DFT results

DFT-LDA gives SrGeTe2 [R-3m, no. 166] a hole mass (harmonic mean over directions) of 0.472 m_e.